tetragonal GaInCu2S4 (space group I-42m), at 300 K
functional: DFT-r2SCAN
median heat-carrier MFP: 160 nm
v_median of heat-carrying phonons: 2.5 km s⁻¹
median relaxation time of heat-carrying phonons: 67 ps

orthorhombic Al3Pd5 (space group Pbam)
functional: DFT-r2SCAN
slope of ω(P) for the highest-energy phonon: 3.2 cm-1/GPa
Grüneisen constant of the highest-frequency vibration: 1.67
minimum phonon Gruneisen parameter with a low-frequency cutoff of 50 cm-1: 1.6
K: 174 GPa

orthorhombic MgNaRbP2O7 (space group Cmc21)
functional: DFT-r2SCAN
remark: has imaginary modes; without LO-TO splitting
highest-frequency Γ mode without LO–TO splitting: 1232 cm⁻¹

Sc3Sb2Te (space group Immm)
functional: DFT-r2SCAN
ωp: 3.7 eV
RMS Fermi speed: 0.59 ×10⁶ m/s
ħω_ln: 18 meV
Allen–Dynes root-mean-square phonon frequency ω2: 20 meV
product λ⟨ω²⟩ of electron-phonon coupling strength and mean-square phonon energy: 82 meV²
energy below which phonons contribute 50% of the EPC constant λ: 22 meV

orthorhombic WGa2MnO8 (space group Cmmm)
functional: r2SCAN+U
remark: without LO-TO splitting
highest-frequency Γ mode without LO–TO splitting: 874 cm⁻¹

tetragonal ZnCdHg2S4 (space group I-42m)
functional: DFT-r2SCAN
remark: signs depend on the cell's orientation
piezoelectric modulus d14: -20.6 pC/N
piezoelectric modulus d36: -12.9 pC/N

hexagonal AlInO3 (space group P63/mmc), at 300 K
functional: DFT-r2SCAN
50% quantile of the κL-weighted phonon frequency distribution for a 100 nm grain size: 144 cm⁻¹
90% quantile of the κL-weighted phonon frequency distribution for a 100 nm grain size: 346 cm⁻¹

rhombohedral RhGaF6 (space group R-3)
functional: DFT-r2SCAN
constant-volume specific heat capacity at 298 K: 0.556 J g⁻¹ K⁻¹

K3BaCu7S6 (space group C2/m)
functional: DFT-r2SCAN
average phonon frequency of the K atoms: 122 cm⁻¹
average phonon frequency of the Ba atoms: 79 cm⁻¹
average phonon frequency of the Cu atoms: 130 cm⁻¹
average phonon frequency of the S atoms: 231 cm⁻¹

orthorhombic ZnGdCsSe3 (space group Cmcm)
functional: r2SCAN+rVV10 and HSE06
static εr: 10

orthorhombic BaN2H14B2 (space group Pnc2)
functional: r2SCAN and r2SCAN+rVV10
refractive index for polarisation parallel to the a-axis: 1.573
nb: 1.582
index of refraction for c-polarized light: 1.581

orthorhombic Ni3Cs2Se4 (space group Fmmm)
functional: r2SCAN+rVV10
convex hull distance ΔE_hull: 0.0 meV/atom
E_coh per atom: 3.79 eV/atom
density ρ: 5.38 g/cm^3